Formula	System	Method	Remark	Trap level E_t − E_v (2+/1+) [eV]	Trap depth E_c − E_t (2+/1+) [eV]
rhombohedral perovskite lanthanum aluminium oxide	Cr_Al, net spin 1 μB at charge +2 and 2 μB at charge +1	HSE06	-	0.43	5.03
3C-carborundum	Pt_Si, net spin 0 μB at charge +2 and 1 μB at charge +1	r2SCAN	the same atoms are lower as another defect; this method missed its lab check	0.44	1.28